Task: estimate the r2SCAN meta-GGA result for trigonal As2Be2Li (P-3m1).
Answer: ρ 3.74 g/cm^3, energy above the convex hull of competing phases 54 meV per atom, cohesion energy 3.36 eV atom⁻¹ and DOS at EF 0.24 per eV per atom

Q: What does DFT-LDA give for Ac2CdH2 (I4/mmm)?
A: The ρ is 8.47 g/cm^3 and the DOS at EF is 0.52 per eV per atom.

Q: What does r2SCAN meta-GGA give for orthorhombic N3Ta2 (Cmcm)?
A: The ρ is 12.83 g/cm^3, the cohesion energy is 7.25 eV atom⁻¹ and the DOS at EF is 0.168 per eV per atom.

Q: What does r2SCAN meta-GGA give for Ba5Hf3Sb2O15 (R3m)?
A: The ρ is 7.60 g/cm^3 and the cohesion energy is 6.15 eV atom⁻¹.

Task: estimate the r2SCAN meta-GGA result for CaPb2Br6 (P-62m).
Answer: ρ 6.02 g/cm^3, energy above the convex hull of competing phases 51 meV per atom and cohesion energy 3.17 eV atom⁻¹

Task: estimate the r2SCAN meta-GGA result for SrBi (P63/mmc).
Answer: ρ 6.23 g/cm^3, energy above the convex hull of competing phases -12 meV per atom, cohesion energy 3.06 eV atom⁻¹ and DOS at EF 0.02 per eV per atom

Task: estimate the r2SCAN meta-GGA result for tetragonal Bi2CuLa (P4/nmm).
Answer: ρ 9.59 g/cm^3, energy above the convex hull of competing phases 22 meV per atom, cohesion energy 3.73 eV atom⁻¹ and DOS at EF 0.34 per eV per atom

Task: estimate the r2SCAN+rVV10 result for monoclinic CsO2Sb (C2/c).
Answer: ρ 5.16 g/cm^3, energy above the convex hull of competing phases -39 meV per atom and cohesion energy 4.00 eV atom⁻¹

Task: estimate the r2SCAN+rVV10 result for tetragonal TaTe4 (P4/mcc).
Answer: ρ 7.80 g/cm^3, energy above the convex hull of competing phases 17 meV per atom, cohesion energy 3.95 eV atom⁻¹ and DOS at EF 0.28 per eV per atom

Task: estimate the r2SCAN+rVV10 result for tetragonal AuBa4HgSb2 (P4/mmm).
Answer: ρ 7.00 g/cm^3, energy above the convex hull of competing phases 56 meV per atom, cohesion energy 3.41 eV atom⁻¹ and DOS at EF 0.71 per eV per atom

Task: estimate the r2SCAN+rVV10 result for orthorhombic O2Ti (Pmmn).
Answer: ρ 4.03 g/cm^3, energy above the convex hull of competing phases 69 meV per atom and cohesion energy 6.85 eV atom⁻¹
Measurements on O2Ti (phase not stated) find a cohesive energy of 6.59 eV per atom (atomization enthalpy at 298 K, from measured heats, thermochemical cycle). Measurements on O2Ti (rutile, P42/mnm) find a density of 4.25 g/cm³ (synthetic).

Q: What does r2SCAN meta-GGA give for NiSiTe (F-43m)?
A: The ρ is 6.44 g/cm^3, the energy above the convex hull of competing phases is 489 meV per atom, the cohesion energy is 3.69 eV atom⁻¹ and the DOS at EF is 0.16 per eV per atom.